Simulation summary

formula	space group	theory	E_surf [J m-2]
CuMnLaP2(0 0 1) slab	I-4m2	r2SCAN meta-GGA	0.99